At the r2SCAN+rVV10 level, Na2LiCoH6 in P-3m1 shows a theoretical widest band gap in the vicinity of the Fermi level of 2.306 eV and a theoretical energy gap between occupied and unoccupied states of 2.306 eV.

According to r2SCAN, orthorhombic Ir$_{6}$NiGa$_{5}$ in No. 71 has a magnetic moment per atom of 0.13 μ_B/atom.

At the PBEsol level, the point defect $\mathrm{Cd_{Al}}$ in cubic Mn$_{2}$CoAl in No. 216 (1 in 8) (remark: doubtful) shows a net spin magnetic moment per cell of 15.09 μ_B and a maximum atom-resolved spin moment of 2.561 μ_B.

At the PBEsol level, the point defect $\mathrm{Hg_{Ag}}$ in monoclinic YAgS$_{2}$ in No. 10 (1 in 8) shows an a-axis length of 6.504 Å, a lattice parameter b of 4.004 Å, a c lattice constant of 6.883 Å, an average distance from the impurity site to the 5 nearest atoms of 2.825 Å and an atomic volume change ΔΩ/Ω$_{0}$ of 0.420 %.

According to r2SCAN, the point defect $\mathrm{Si_{Ga}}$ (site 3 of 4) in rhombohedral Ga$_{4}$Al$_{3}$P$_{2}$As$_{5}$ in No. 160 (1 in 12) has an energy of substitution of 1.81 eV.

At the r2SCAN+rVV10 level, cubic PdAl in No. 198 shows an electronic density of states near the Fermi level (within about 0.4 eV) of 0.259 states/eV per atom.

According to r2SCAN, the (110) surface of Sc2PdCu in P4/mmm (4.6 Å film) has a nearest-neighbor distance averaged over all atoms of 2.613 Å, a slab thickness between the outermost nuclei of 2.367 Å and a minimum interatomic distance of 2.595 Å.

At the HSE06 level, the (0001) surface of Pd8AuSn6 in R-3 (10.9 Å film) (remark: doubtful: it includes the strain energy of another functional's geometry) shows a surface energy γ of 0.68 J/m2.

At the HSE06 level, the (11$\bar{2}$0) surface of rhombohedral ordered Cd$_{0.5}$Zn$_{0.5}$Se$_{0.75}$Te$_{0.25}$ in No. 160 (4.2 Å film) shows an E$_{vac}$ − E$_{VBM}$ of 6.23 eV.

According to MS-PBEl, the point defect $\mathrm{Vac_{Pd}}$ (q = 0) in tetragonal Mg$_{2}$Pd in No. 141 (48-atom cell, Mg-rich) (remark: doubtful: it includes the strain energy of another functional's geometry) has a defect formation enthalpy ΔH$_{f}$ of 0.29 eV.

According to r2SCAN, Ga4Al2PAs5 in R3 has a directionally averaged hole effective mass (harmonic mean) of 0.229 m_e.

At the HISS level, the (100) surface of LaPt2Ge in Pnma (3.8 Å film) (remark: doubtful: it includes the strain energy of another functional's geometry) shows a surface energy γ of 1.30 J/m2.